Ti6AgAu in Pm-3 by r2SCAN meta-GGA -> volume 16.6 Å³/atom